formula & space group & theory & absorptive part ε2 of the interband dielectric function averaged from 800 to 2500 nm \\
\hline
LaRuPd2Al4 & R-3m & r²SCAN & 25 \\
Sc3RuGa3Si2 & P-62m & r²SCAN & 22 \\
HfTiMn2 & P4/mmm, No. 123 & r²SCAN & 20 \\
Nb2Co3Zn & P6_3/mmc, No. 194 & r²SCAN & 53 \\
Ag5Ge2O6 & P-31m, No. 162 & r²SCAN & 4.6 \\
Nb4GeC2N & P-6m2, No. 187 & r²SCAN & 39 \\
YIrC2 & Amm2, No. 38 & r²SCAN & 11 \\
Sc3RuZn8 & P3m1, No. 156 & r²SCAN & 42 \\